DFT results

When BiIn₂Zn (space group R3m, rhombohedral) is calculated with r2SCAN+rVV10, the plasma frequency ωp is 6.36 eV, the rms electron group velocity at EF is 10.6 ×10⁵ m/s, the ρ0 × λ is 13.7 ×10⁻¹⁶ Ω m², the smallest principal plasma frequency is 6.20 eV, the largest principal plasma frequency is 6.68 eV and the resistivity scaling figure of merit ρλ for the best axis is 11.1 ×10⁻¹⁶ Ω m².
We ran r2SCAN meta-GGA on ZnZr₈ (space group I4/mmm, tetragonal) and found that its real part of the dielectric function at 633 nm is -7.5 and its optical dielectric constant (imaginary part, 633 nm) is 19.
When BiO₂Tl (space group C2/c, monoclinic) is calculated with r2SCAN+rVV10, the elastic constant C46 is -0.7 GPa.
We ran r2SCAN+rVV10 on InNSr₂ (space group P2₁/m, monoclinic) and found that its enthalpy of formation is -0.6 eV/atom.
When BaMgSi (space group Pnma, orthorhombic) is calculated with r2SCAN meta-GGA, the K0 is 34 GPa.
We ran r2SCAN meta-GGA on Zr₂(PO₄)₂(SO₄) (zirconium phosphate sulfate) (space group Cc, monoclinic) and found that its shortest S–O distance is 1.46 Å, its shortest P–O distance is 1.52 Å and its shortest Zr–O distance is 2.00 Å.
When MgTiZn₂ (space group Fm3̄m, cubic) is calculated with r2SCAN meta-GGA, the L* is 76, the redness (a*) is -4, the CIELAB b* is 5 and the C* value in CIELAB color space is 6.
When N₃Sr₂Ta (space group C2/c, monoclinic) is calculated with HSE06 hybrid DFT, the calculated electronic band gap is 3.5 eV.